Simulation summary

rigid-ion Morse (force field) run on CaZn5O6 [C222] finished: polycrystalline shear modulus in the Voigt-Reuss-Hill approximation = 24.45 GPa, VRH-averaged elastic modulus E = 69.05 GPa, Poisson's ratio from the Hill-averaged bulk and shear moduli = 0.412, longitudinal sound velocity v_l (polycrystalline) = 5.667 km/s, transverse wave speed c_T in a polycrystalline solid = 2.190 km/s, Θ_D (elastic) = 318.0 K